{"formula": "monoclinic Sc₆TeSSe", "sg": "Cm, monoclinic", "xc": "r²SCAN", "volume per atom [Å³/atom]": 21}
{"formula": "triclinic LuSb₅TeO₁₂", "sg": "P1, triclinic", "xc": "rev-vdW-DF2", "remark": "doubtful", "directionally averaged hole effective mass (harmonic mean) [m0]": 1.625}
{"formula": "trigonal RuNiCu₈Al₂", "sg": "P3m1, trigonal", "xc": "HSE03", "DOS near EF (about ±0.4 eV) [states/eV per atom]": 0.388}
{"formula": "tetragonal VIr", "case": "Sn_Ir, 1 in 16", "xc": "r2SCAN+SOC", "DOS near EF (about ±0.4 eV) [states/eV per atom]": 0.897}
{"formula": "rhombohedral hafnium indium carbide", "sg": "R3m, rhombohedral", "case": "Zr_Hf (site 1 of 2), 1 in 14", "xc": "r²SCAN", "substitutional energy [eV]": 0.0}
{"formula": "orthorhombic Rb₂TiF₅", "sg": "Immm, orthorhombic", "case": "(100) slab, 10.0 Å film", "xc": "HSE06", "remark": "doubtful: the cells may differ in a second way, such as a distortion that only some of them made, so their differences needn't come from the stated change", "theoretical VBM–CBM gap [eV]": 2.4}
{"formula": "trigonal CaFeTeO₆", "sg": "P312, trigonal", "xc": "PBEsol+SOC", "highest spin moment of any atom [μ_B]": 1.734, "highest atom-resolved orbital moment mL in absolute value [μ_B]": 0.092}
{"formula": "Pd2Au2Al", "sg": "I4/mmm", "xc": "r2SCAN+SOC", "remark": "doubtful: it includes the strain energy of another functional's geometry", "enthalpy of formation [eV/atom]": -0.5}
{"formula": "monoclinic RhPoAt", "sg": "C2/m, monoclinic", "case": "2D sheet, 3 layers", "xc": "rVV10", "E_vac − E_CBM [eV]": 4.4}
{"formula": "tetragonal HfZrSn₂S₈", "sg": "I4̄m2, tetragonal", "xc": "PBEsol", "minimum optical phonon frequency ω_min at the Γ point (imaginary modes negative) [cm-1]": -59.55}
{"formula": "MnAl6", "sg": "Cmcm", "case": "As substituting for Mn, 1 in 4", "xc": "r²SCAN", "unit-cell parameter a [Å]": 7.566, "cell parameter along the b axis [Å]": 6.609, "c lattice constant [Å]": 8.698, "average distance from the dopant site to its 10 nearest neighbors [Å]": 2.785, "per-atom volume change ΔV/V0 [%]": 3.944}
{"formula": "triclinic La₃NiInSbS₆", "sg": "P1, triclinic", "case": "close pair", "xc": "SOGGA", "remark": "not the ground state; doubtful: the moment doesn't fit the electron count, so bands are partly filled on this k-mesh", "net spin magnetization integrated over the cell [μ_B]": 3.761, "highest spin moment of any atom [μ_B]": 1.157}
{"formula": "trigonal NiAl₅", "sg": "P3̄m1, trigonal", "xc": "MEAM (force field)", "Voigt–Reuss–Hill shear modulus [GPa]": 30.44, "modulus of elasticity (Hill average) [GPa]": 82.18, "elastic modulus C11 [GPa]": 124.5, "elastic modulus C12 [GPa]": 74.51, "elastic modulus C13 [GPa]": 70.35, "elastic modulus C33 [GPa]": 141.9}
{"formula": "orthorhombic NbW₄Mo", "sg": "Amm2, orthorhombic", "case": "(110) slab, 7.8 Å film", "xc": "PBEsol", "DOS near EF (about ±0.2 eV) [states/eV per atom]": 0.825}
{"formula": "Sn3Pt2S10", "sg": "C2/m", "case": "sheet, 1 layer", "xc": "r2SCAN+D3(BJ)", "remark": "doubtful: the result may have an error that comes from the set-up or the analysis", "conduction-band effective mass [m0]": 0.83}
{"formula": "ZrPtZn2", "sg": "F-43m", "xc": "PBEsol", "bulk modulus B0 [GPa]": 153}